DFT results

Q: What does r²SCAN+U give for CaNiNpO6 in C2/c?
A: The mean Bader charge (Ca) is 1.67 e, the mean Bader charge (Ni) is 1.46 e, the mean Bader charge (Np) is 2.93 e and the mean Bader charge (O) is -1.01 e.

Q: What does r2SCAN meta-GGA give for Ca2Cu5Zn12 in R-3m, no. 166?
A: The volume is 15.0 Å³ per atom.